DFT results

When defect complex of an oxygen vacancy and an added fluorine atom near the a-HfO2/a-InGa3Zn2O8 heterointerface (at a depth of 2.5 Å in amorphous InGa3Zn2O8 from interface 1) is calculated with r²SCAN (remark: one site in one model; includes a wider rearrangement of the stack; a lower structure may be missing; not checked against measurements), the binding energy of F relative to interstitial F at 5.4 Å into the amorphous InGa3Zn2O8, positive for bound, EF at the a-InGa3Zn2O8 VBM is 1.61 eV.